Calculated properties

ωB97M-V//PBE0-D3(BJ) gives the gas-phase reaction Ca(iPr-amd)2 + H2O → Ca(OH)(iPr-amd) + HiPr-amd (iPr-amd: N,N'-diisopropylacetamidinato) (remark: not checked against measurements) a ΔH_rxn at 298 K of 39.1 kJ/mol, a free energy change ΔG for the reaction at 298 K, 1 bar of 23 kJ/mol, a free energy change ΔG for the reaction at 500 K, 1 bar of 11 kJ/mol and a free energy change ΔG for the reaction at 700 K, 1 bar of -1 kJ/mol. ωB97M(2)//PBE0-D3(BJ) predicts that the gas-phase reaction B(iPr)Cl2 → BHCl2 + propene (remark: not checked against measurements) has a ΔH_rxn at 298 K of 131.5 kJ/mol. ωB97M-V//PBE0-D3(BJ) predicts that the gas-phase reaction BF3 → BF2 + F (remark: not checked against measurements) has a ΔrH(298 K) of 712.7 kJ/mol. ωB97M-V//ωB97X-D3(BJ) predicts that oxygen atom transfer between RhCl(CO) and N2O to give RhOCl(CO) and N2 in the gas phase (remark: this method missed its lab check on transition metals' reaction enthalpies) has a ΔrH(298 K) of -122.1 kJ/mol, a Gibbs free energy of the products relative to the reactants at 100 °C and 1 bar of -130.0 kJ/mol, a Gibbs free energy of the products relative to the reactants at 200 °C and 1 bar of -132.5 kJ/mol, a Gibbs free energy of the products relative to the reactants at 300 °C and 1 bar of -135.1 kJ/mol and a Gibbs free energy of the products relative to the reactants at 400 °C and 1 bar of -137.8 kJ/mol. PBE0-D3(BJ) predicts that the gas-phase reaction RuCp(allyl)(CO) + H2 → Ru(allyl)H(CO) + CpH (remark: not checked against measurements) has a ΔH_rxn at 298 K of 230.5 kJ/mol and an entropy of reaction at 298 K and 1 bar of 81 J/(mol K). ωB97M-V//PBE0-D3(BJ) gives the gas-phase reaction RuH2(CO)4 + NH3 → RuH(NH2)(CO)4 + H2 (remark: not checked against measurements) a ΔH_rxn at 298 K of 100.2 kJ/mol, a free energy change ΔG for the reaction at 298 K, 1 bar of 106 kJ/mol, a free energy change ΔG for the reaction at 500 K, 1 bar of 109 kJ/mol and a free energy change ΔG for the reaction at 700 K, 1 bar of 111 kJ/mol. r2SCAN+rVV10//PBE0-D3(BJ) predicts that the gas-phase reaction CF3CHO → CF2CO + HF (remark: not checked against measurements) has a ΔrH(298 K) of 198.6 kJ/mol. r2SCAN-D4//ωB97X-D3(BJ) gives the gas-phase oxidative addition Ru(C2H5)Cp(CO) + CH4 → RuH(C2H5)(CH3)Cp(CO) (remark: the same calculation in ωB97M-V missed its lab check on transition metals' reaction enthalpies) a ΔrH(298 K) of 49.9 kJ/mol. r2SCAN-D4//PBE0-D3(BJ) gives the gas-phase reaction Rh(iPr-amd)(C2H4)2 + NH3 → Rh(NH2)(C2H4)2 + HiPr-amd (iPr-amd: N,N'-diisopropylacetamidinato) (remark: not checked against measurements) a ΔH_rxn at 298 K of 113.7 kJ/mol. optB88-vdW//PBE0-D3(BJ) predicts that the gas-phase reaction Al(dmap)I2 → Al(CH3NCH2CH(CH3)O)I2 + CH3 (dmap: 1-dimethylamino-2-propoxide) (remark: not checked against measurements) has a ΔrH(298 K) of 292.3 kJ/mol. r2SCAN-D4//ωB97X-D3(BJ) gives the protonolysis reaction TiF4(g) + H2O2(g) → Ti(OOH)F3(g) + HF(g) (remark: the same calculation in ωB97M-V missed its lab check on transition metals' reaction enthalpies) a ΔrH(298 K) of 17.3 kJ/mol. r2SCAN+rVV10//PBE0-D3(BJ) gives the gas-phase reaction W(CH3)6 → W(CH3)5 + CH3 a ΔrH(298 K) of 141.8 kJ/mol.